First-principles data

fluorine-passivated α-Al₂O₃(0001) with 10.2 fluorine atoms per nm², ligand transfer F* + SiCl(CH3)3 → Cl* + SiF(CH3)3, which hands Cl to a top Al atom (originally bonded to 2 O and 2 F), 1.37 nm² cell by r2SCAN+rVV10 (remark: the starting site has a lower form) -> Cl-Al distance at the transition state (a bond that the reaction forms) 2.18 Å, Si-F distance at the transition state (a bond that the reaction forms) 2.14 Å, Si-Cl distance at the transition state (a bond that the reaction breaks) 2.64 Å, F-Al distance at the transition state (a bond that the reaction breaks) 1.74 Å, lower bound on the transition state's imaginary frequency 140 cm-1